Calculated properties

| crystal | symmetry | functional | volume [Å3/atom] |
|---|---|---|---|
| F₄FeLi₂ | #2 | r²SCAN | 10.0 |